Within r2SCAN+rVV10, hexagonal BaZn intermetallic (P6_3/mmc) is found to have a states at the Fermi level of 0.43 per eV per atom.